r2SCAN + SOC gives electron carriers in Cs$_{2}$Pt (P6$_{3}$/mmc) a thermoelectric power at 300 K and a carrier density of 1e+18 cm⁻³ of -670 μV/K, a thermoelectric power at 300 K and a carrier density of 1e+19 cm⁻³ of -472 μV/K, a thermoelectric power at 300 K and a carrier density of 1e+20 cm⁻³ of -274 μV/K and a thermoelectric power at 300 K and a carrier density of 1e+21 cm⁻³ of -90 μV/K.
r2SCAN + SOC gives holes in La2ScSbO7 (Imma) a thermoelectric power at 300 K and a carrier density of 1e+18 cm⁻³ of 565 μV/K, a thermoelectric power at 300 K and a carrier density of 1e+19 cm⁻³ of 368 μV/K, a thermoelectric power at 300 K and a carrier density of 1e+20 cm⁻³ of 184 μV/K and a thermoelectric power at 300 K and a carrier density of 1e+21 cm⁻³ of 61 μV/K.
HSE06 + SOC gives electron carriers in CaPb$_{2}$UO$_{6}$ (P2$_{1}$/c) (remark: The electrons are so heavy that they may hop rather than move in bands, which the calculation assumes) a thermoelectric power at 300 K and a carrier density of 1e+18 cm⁻³ of -757 μV/K, a thermoelectric power at 300 K and a carrier density of 1e+19 cm⁻³ of -559 μV/K, a thermoelectric power at 300 K and a carrier density of 1e+20 cm⁻³ of -361 μV/K and a thermoelectric power at 300 K and a carrier density of 1e+21 cm⁻³ of -167 μV/K.
HSE06 + SOC predicts that positive charge carriers (holes) in C$_{4}$H$_{10}$CaN$_{2}$O$_{10}$ (C2/c) (remark: The holes are so heavy that they may hop rather than move in bands, which the calculation assumes) has a thermoelectric power at 300 K and a carrier density of 1e+18 cm⁻³ of 734 μV/K, a thermoelectric power at 300 K and a carrier density of 1e+19 cm⁻³ of 536 μV/K, a thermoelectric power at 300 K and a carrier density of 1e+20 cm⁻³ of 337 μV/K and a thermoelectric power at 300 K and a carrier density of 1e+21 cm⁻³ of 136 μV/K.
HSE06 + SOC gives holes in TaS5 (P21/m) a thermoelectric power at 300 K and a carrier density of 1e+18 cm⁻³ of -7 μV/K, a thermoelectric power at 300 K and a carrier density of 1e+19 cm⁻³ of -7 μV/K, a thermoelectric power at 300 K and a carrier density of 1e+20 cm⁻³ of -7 μV/K and a thermoelectric power at 300 K and a carrier density of 1e+21 cm⁻³ of -9 μV/K.
HSE06 + SOC predicts that electron carriers in TlBr$_{2}$ (Pnna) has a thermoelectric power at 300 K and a carrier density of 1e+18 cm⁻³ of -426 μV/K, a thermoelectric power at 300 K and a carrier density of 1e+19 cm⁻³ of -234 μV/K, a thermoelectric power at 300 K and a carrier density of 1e+20 cm⁻³ of -90 μV/K and a thermoelectric power at 300 K and a carrier density of 1e+21 cm⁻³ of -50 μV/K.
HSE06 + SOC gives holes in RbSc3F10 (Pmma) a thermoelectric power at 300 K and a carrier density of 1e+18 cm⁻³ of 767 μV/K, a thermoelectric power at 300 K and a carrier density of 1e+19 cm⁻³ of 569 μV/K, a thermoelectric power at 300 K and a carrier density of 1e+20 cm⁻³ of 370 μV/K and a thermoelectric power at 300 K and a carrier density of 1e+21 cm⁻³ of 168 μV/K.
HSE06 + SOC gives electron carriers in MgGa$_{2}$TiO$_{6}$ (R3) a thermoelectric power at 300 K and a carrier density of 1e+18 cm⁻³ of -785 μV/K, a thermoelectric power at 300 K and a carrier density of 1e+19 cm⁻³ of -587 μV/K, a thermoelectric power at 300 K and a carrier density of 1e+20 cm⁻³ of -389 μV/K and a thermoelectric power at 300 K and a carrier density of 1e+21 cm⁻³ of -197 μV/K.